crystal & symmetry & case & experimental value & method & remark & result \\
\hline
ordered Mg$_{0.25}$Zn$_{0.75}$O & R3m & - & - & r2SCAN & - & ΔH$_f$ -1.9 eV atom⁻¹ \\
CaGeTe$_2$ & Pm & - & - & HSE06 & - & calculated band gap 1.3 eV \\
Hg$_2$ZnTe$_2$S & Cmc2$_1$ & - & - & perturbation theory (r2SCAN) & - & high-frequency dielectric constant ε$_∞$ used in the AMSET calculation 10.2 \\
fluoborite (Mg$_3$(BO$_3$)F$_3$) & - & - & - & Boltzmann equation in r2SCAN & - & relative coherence contribution to the lattice thermal conductivity at room temperature (BTE, r2SCAN) 4.15 %; κ$_L$,max/κ$_L$,min at room temperature (r2SCAN, BTE) 2.53; lowest directional κ$_L$ at room temperature (r2SCAN, phonon BTE) 8.64 W m⁻¹ K⁻¹; mean relative phonon linewidth at room temperature (BTE, r2SCAN) 0.97 %; average lattice thermal conductivity at room temperature from the Boltzmann transport equation with r2SCAN 13.05 W m⁻¹ K⁻¹; r2SCAN orientationally averaged lattice thermal conductivity κ$_{lat}$ for 20 nm grains at room temperature 6.15 W m⁻¹ K⁻¹ \\
cadmium beryllium telluride (Cd$_3$BeTe$_4$) & P-43m & - & - & r2SCAN & - & shear modulus μ 18 GPa; Young's modulus of elasticity 48 GPa \\
zinc beryllium oxide (Zn$_3$BeO$_4$) & I-42m & - & - & r2SCAN & - & calculated band gap 2.1 eV \\
Co-Ga compound Co$_3$Ga & P6$_3$/mmc & - & - & phonons alone in PBEsol, with the spins held in order, at 300 K & - & phonon-limited electron mean free path at room temperature 18.9 nm; ρ$_{ph}$(300 K) 12.19 μΩ-cm \\
Rb2GeP2 & Ibam & - & - & r2SCAN+rVV10 & - & calculated direct band gap 1.74 eV \\
Mg$_3$Se$_2$S (010) surface & Cc & - & - & r2SCAN+rVV10 & - & surface energy per unit area 0.7 J/m^2 \\
PrFeCo4 & P-6m2 & - & - & r2SCAN & - & volume per atom 15 Å³ per atom \\
Na$_5$CoO$_2$Se & P4/mmm & - & - & r2SCAN+rVV10 & - & largest atom-resolved magnetic moment 1.69 μ_B; saturation magnetization 0.00 T; energy gain of the FM state over the most stable alternative spin configuration -9 meV per magnetic atom \\
calcium indium phosphide (CaIn$_2$P$_2$) & P6$_3$/mmc & - & - & derived from AMSET without the carriers' screening of phonons (r2SCAN's bands fitted to HSE06's, with spin-orbit coupling), and from the phonons' Boltzmann equation (r2SCAN) & - & figure of merit zT at 600 K and optimal electron doping, with κ$_l$ scaled from its 300 K value 0.3481 \\
calcium gallium germanide (Ca$_2$Ga$_7$Ge) & P-4m2 & - & - & r2SCAN & - & volume per atom 20 Å³ per atom \\
C16 Zr$_2$Ni & I4/mcm & - & density = 7.234 g/cm³ (single crystal, 293 K) & r2SCAN & - & theoretical density 7.29 g/cm³; formation energy with respect to competing phases -1 meV/atom; cohesive energy (E$_{coh}$) 5.63 eV atom⁻¹; total density of states (TDOS) at E$_F$ 0.95 per eV per atom \\
Sc$_3$GeN$_2$ & P6$_3$/mmc & - & - & Boltzmann equation in the hybrid HSE06 & without scattering by electrons; metallic, and in good metals electrons carry most of the heat; the lattice part leaves out scattering by electrons, so may be too high & electronic part of the thermal conductivity (WF law, r2SCAN, 300 K) 22.00 W m⁻¹ K⁻¹; ratio of κ$_L$ along the most conductive direction to that along the least conductive at room temperature (Boltzmann transport, HSE06) 1.37; HSE06 Boltzmann-transport lattice thermal conductivity κ$_l$ along the poorest-conducting direction at room temperature 6.89 W m⁻¹ K⁻¹; κ$_l$,avg (HSE06, T = 300 K) 8.57 W m⁻¹ K⁻¹ \\
Cd2SnGeP4 & I-4 & - & - & G0W0 from r2SCAN (with r2SCAN's spin-orbit coupling added) & - & calculated lowest direct energy gap at the G0W0 level including spin–orbit interaction 1.37 eV; calculated energy difference between the lowest direct and fundamental quasiparticle gaps (G₀W₀ including spin–orbit coupling) 0.00 eV \\
Cu2InGaTe4 & I-4 & (100) surface & - & r2SCAN+rVV10 & - & surface energy per unit area 0.7 J/m^2 \\
cadmium silicon phosphide chalcopyrite & - & temperature: 300, mass of: P, mass: 74.9 & - & Boltzmann equation in r2SCAN+rVV10, with P's mass set to 74.9 & - & relative coherence contribution to the lattice thermal conductivity at room temperature (BTE, r2SCAN, one element's mass changed) 0.96 %; four-phonon scattering fraction for heat-carrying modes at room temperature from the Boltzmann transport equation with r2SCAN and an altered atomic mass for one element 10.7 %; κ-weighted median phonon MFP at room temperature with mass substitution on one element (Boltzmann transport, r2SCAN meta-GGA) 302.9 nm; lattice thermal conductivity along the a axis at room temperature from the Boltzmann transport equation in r2SCAN with the atomic mass of one element changed 12.29 W m⁻¹ K⁻¹; r2SCAN lattice thermal conductivity κ$_{lat}$ in the b direction at room temperature from the Boltzmann transport equation with one element's mass altered 12.29 W m⁻¹ K⁻¹; r²SCAN Boltzmann transport lattice thermal conductivity κ$_{lat}$ along c at room temperature with an artificial mass for one element 11.06 W m⁻¹ K⁻¹ \\
3R-calcium digermanide (10-14) surface & - & - & - & r2SCAN+rVV10 & - & surface energy per unit area 1.0 J/m^2 \\
Mn2Ru4GaGe & R-3m & - & - & Meep, on r2SCAN & - & contrast of the reticle's dense line/space pattern 93.6 %; mask ΔBF between two pitches 8.7 nm \\
Li2MnV(PO4)2F2 & P-1 & - & - & r2SCAN+U & - & volume per atom 11 Å³ per atom \\
calcium silver indium selenide (CaAgInSe$_3$) & Cm & - & - & HSE06 with spin-orbit coupling where it matters, averaged at 300 K, over all directions & - & ⟨m$_h$*⟩ (HSE06) 0.76 m_0 \\
scandium indium selenide (Sc$_2$InSe) & P6$_3$/mmc & - & - & r2SCAN & - & r2SCAN pairing gap variation over the Fermi surface, with spin-orbit correction if any 118 %; clean-limit λ$_L$ (r2SCAN, SOC-corrected where applicable) 81 nm; ξ$_0$ (clean limit, r2SCAN + any SOC correction) 237 nm; electron–phonon coupling constant times mean square phonon energy (r2SCAN, including any spin–orbit correction) 131 meV²; logarithmic average phonon frequency ω$_{log}$ in r2SCAN, including any spin-orbit correction 8.3 meV \\
ordered Mg$_{0.5}$Hg$_{0.5}$Ag & I-4m2 & - & - & r2SCAN & - & plasma energy ħω_p (r2SCAN) 8.05 eV; ρ(300 K) for 8 nm × 8 nm wire from r2SCAN 16.7 μΩ-cm; ρ$_{ph}$(77 K) from Ziman's formula with r2SCAN 1.18 μΩ-cm; electron transport lifetime τ$_{tr}$ at room temperature (Drude model, r2SCAN) 13.4 fs; r2SCAN phonon-limited TCR at room temperature 0.345 % per K; ρ$_{max}$/ρ$_{min}$ over crystal directions 1.07 \\